DFT results

1. NaAlSnP2 in R3m, #160: the RPA on parting layers (on PBEsol's orbitals, with r²SCAN+rVV10's spacing and relaxation) exfoliation energy per unit area at the RPA level 77.2 meV/Å^2
2. PbVO3(OH) in P-1, #2: the RPA on parting layers (on PBEsol's orbitals, with r²SCAN+rVV10's spacing and relaxation) exfoliation energy per unit area at the RPA level 24.5 meV/Å^2
3. PbSnSe2 in Cm: the RPA on parting layers (on PBEsol's orbitals, with vdW-DF3-opt2's spacing and relaxation) exfoliation energy per unit area at the RPA level 32.1 meV/Å^2
4. WRe3ON7H4 in Pm, #6: the RPA on parting layers (on PBEsol's orbitals, with r²SCAN's spacing and relaxation) exfoliation energy per unit area at the RPA level 109.9 meV/Å^2
5. Na4Sn3GeP4 in P3m1, #156: the RPA on parting layers (on PBEsol's orbitals, with r²SCAN+rVV10's spacing and relaxation) exfoliation energy per unit area at the RPA level 69.8 meV/Å^2
6. 3R-tungsten disulphide: the RPA on parting layers (on PBEsol's orbitals, with vdW-DF3-opt2's spacing and relaxation) exfoliation energy per unit area at the RPA level 21.9 meV/Å^2
7. cadmium hydroxyfluoride in R3m, #160: the RPA on parting layers (on PBEsol's orbitals, with r²SCAN+rVV10's spacing and relaxation) exfoliation energy per unit area at the RPA level 40.1 meV/Å^2
8. NaSnP in R3m: the RPA on parting layers (on PBEsol's orbitals, with r²SCAN+rVV10's spacing and relaxation) exfoliation energy per unit area at the RPA level 63.8 meV/Å^2
9. Cd(NH3)2F2 in C2, #5: the RPA on parting layers (on PBEsol's orbitals, with r²SCAN+D4's spacing and relaxation) exfoliation energy per unit area at the RPA level 47.2 meV/Å^2
10. LiReO2F4 in P-421m, #113: the RPA on parting layers (on PBEsol's orbitals, with r²SCAN+rVV10's spacing and relaxation) exfoliation energy per unit area at the RPA level 12.8 meV/Å^2
11. GeTeO4 in P21/m, #11: the RPA on parting layers (on PBEsol's orbitals, with r²SCAN+D4's spacing and relaxation) exfoliation energy per unit area at the RPA level 25.2 meV/Å^2
12. BeReON2H in Pm: the RPA on parting layers (on PBEsol's orbitals, with r²SCAN+rVV10's spacing and relaxation) exfoliation energy per unit area at the RPA level 69.1 meV/Å^2
13. zirconium dichloride in P63/mmc, #194: the RPA on parting layers (on PBEsol's orbitals, with r²SCAN+D4's spacing and relaxation) exfoliation energy per unit area at the RPA level 14.2 meV/Å^2
14. GaSiSe in P63mc, #186: the RPA on parting layers (on PBEsol's orbitals, with r²SCAN+D4's spacing and relaxation) exfoliation energy per unit area at the RPA level 13.7 meV/Å^2
15. CuAl2O3(OH) in P21/m, #11: the RPA on parting layers (on PBEsol's orbitals, with r²SCAN+D4's spacing and relaxation) exfoliation energy per unit area at the RPA level 84.3 meV/Å^2
16. SbAsO4 in P21/m, #11: the RPA on parting layers (on PBEsol's orbitals, with r²SCAN+D4's spacing and relaxation) exfoliation energy per unit area at the RPA level 24.8 meV/Å^2